- scission by HF(aq) with H3PO4(aq) of the Si–N bond in the Si(NH2)2(OH)-N(SiH3)2 cluster model of SiN_x, 3 further explicit waters, etchant at 1 mol/L, its parts already together, associative path: LC-ωPBE-D3(BJ)/SMD//B3LYP-D4 (remark: this method missed its lab check) ΔG(TS7) vs. separated reactants, Si–N bond breaking, T = 25 °C -57.2 kJ mol⁻¹, Gibbs free energy of the product complex relative to the separated reactants at 25 °C -101.9 kJ mol⁻¹